DFT results

α-cristobalite SiO2(101) with 4.9 single silanols per nm², band of the antisymmetric C-H stretch of CH3 bonded to N (the higher in wavenumber of 2 such; 5 modes per cell) at the reacting site before the step O-Mo(NMe2)3* → O-MoH(NMe2)2* + MeN=CH2 (earlier: Mo(NMe2)4 binds at O-H and loses NMe2 as HNMe2), 1.6 nm² cell / DFT (PBEsol) / mean length of the stretching bonds: 1.102 Å
β-Si3N4(0001) (NH2: 6.0 nm⁻², NH: 6.0 nm⁻²), band of the Hf-N stretch of N bonded to two C and Hf (mixed with the rock of CH3 bonded to N; one mode per cell) at the reacting site before the step N-Hf(NH2)(NMe2)2* + NH3 → N-Hf(NH2)2(NMe2)* + HNMe2 (earlier: Hf(NMe2)4 binds at N-H and loses NMe2 as HNMe2, then NH3 replaces the grafted group's NMe2 with NH2, releasing HNMe2), A_cell = 1.5 nm² / rev-vdW-DF2 / mean length of the stretching bonds: 2.065 Å
hydroxylated m-HfO2(-111) surface (OH coverage: 2.3 nm⁻² terminal, 2.3 nm⁻² bridging), band of the S-O stretch of O bonded to S (one mode per cell) at the reacting site after the step OH* + MeSO3H → O3SMe* + H2O, A_cell = 1.3 nm² / DFT (PBEsol) (remark: the product may have lower forms) / mean length of the stretching bonds: 1.457 Å
hydroxylated α-Al2O3(0001), with 15.3 bridging OH per nm², band of the C-O stretch of CO bonded to Ru (the higher in wavenumber of 2 such; one mode per cell) at the reacting site after the step Ru(chd)(CO)3 → Ru(chd)(CO)2* + CO (chd = 1,3-cyclohexadiene), 1.4 nm² cell / r2SCAN+rVV10 (remark: the product may have lower forms) / mean length of the stretching bonds: 1.158 Å / Cartesian force constant between the bond's two atoms (along the bond): 94.4 eV/Å²
bare Ru(0001), band of the antisymmetric C-H stretch of CH3 bonded to C (2 modes per cell) at the reacting site before the step Et* → CH2=CH2* + H* (earlier: Et is adsorbed alone), 1.0 nm² cell / DFT (PBEsol) / mean length of the stretching bonds: 1.103 Å
half a monolayer of O in threefold-hollow sites on Mo(110), 2×1, band of the antisymmetric C-H stretch of CH3 bonded to Si (6 modes per cell) at the reacting site after the step SiMe3(NMe2) → SiMe3* + NMe2*, A_cell = 1.1 nm² / r2SCAN+rVV10 (remark: the product may have lower forms) / mean length of the stretching bonds: 1.094 Å / Cartesian force constant between the bond's two atoms (along the bond): 30.1 eV/Å²